* splitting of chemisorbed Ir(CH$_{2}$CHCH$_{2}$) into a iridium adatom and adsorbed CH$_{2}$CHCH$_{2}$ on Ir(211): rev-vdW-DF2 Ir-C separation at the saddle point for the dissociating bond 3.21 angstrom, modulus of the imaginary harmonic frequency of the transition structure on a rigid slab 207 cm⁻¹, net Bader charge of the adsorbate at the transition state -0.24 e, ZPE(TS) − ZPE(reactant state) -0.06 eV